First-principles data

[PBE0-D3(BJ)] gaseous [GaCl]2: coordination bond length Ga-Cl, central atom to ligand = 2.507 Å, intrinsic atomic orbital charge on the central Ga = 0.34 e, QTAIM atomic charge q(Ga) at the central atom = 0.70 e, distance between the two central atoms = 3.657 Å
[ωB97X-D3(BJ)] gaseous GaCl2(SMe), name: dichloro(methanethiolato)gallium: center–ligand internuclear distance R(Ga–Cl) = 2.118 Å, R_Ga–S = 2.156 Å, angle between two Ga–Cl bonds = 118 degrees, smallest ∠(Cl–Ga–S) = 120 degrees, widest Cl–Ga–S angle = 122 degrees
[ωB97X-D3(BJ)] gaseous GaCl2(NEt2)⁻, doublet, anion of: dichloro(diethylamido)gallium: center–ligand internuclear distance R(Ga–Cl) = 2.280 Å, R_Ga–N = 1.895 Å, angle between two Ga–Cl bonds = 110 degrees, smallest ∠(Cl–Ga–N) = 105 degrees, widest Cl–Ga–N angle = 106 degrees
[ωB97X-D3(BJ)] gaseous GaCl2(NSi2H6), name: dichloro(disilylamido)gallium: center–ligand internuclear distance R(Ga–Cl) = 2.122 Å, R_Ga–N = 1.810 Å, angle between two Ga–Cl bonds = 119 degrees, smallest ∠(Cl–Ga–N) = 117 degrees, widest Cl–Ga–N angle = 124 degrees
[ωB97X-D3(BJ)] gaseous GaCl2(NH2), name: amidodichlorogallium: center–ligand internuclear distance R(Ga–Cl) = 2.121 Å, R_Ga–N = 1.792 Å, angle between two Ga–Cl bonds = 119 degrees, Cl–Ga–N valence angle = 121 degrees
[ωB97X-D3(BJ)] gaseous GaCl(NMe2)⁻, singlet, anion of: chloro(dimethylamido)gallium: R_Ga–Cl = 2.410 Å, R_Ga–N = 1.935 Å, Cl–Ga–N valence angle = 97 degrees
[ωB97X-D3(BJ)] gaseous GaCl3(CO)⁻, doublet, anion of: carbonyltrichlorogallium: center–ligand internuclear distance R(Ga–Cl) = 2.204 Å, R_Ga–C = 2.075 Å, smallest ∠(C–Ga–Cl) = 107 degrees, widest C–Ga–Cl angle = 114 degrees, smallest ∠(Cl–Ga–Cl) = 109 degrees, largest angle subtended at Ga by two Cl atoms = 110 degrees
[ωB97X-D3(BJ)] gaseous GaClI⁻, singlet, anion of: chloroiodogallium: R_Ga–Cl = 2.342 Å, R_Ga–I = 2.748 Å, Cl–Ga–I valence angle = 99 degrees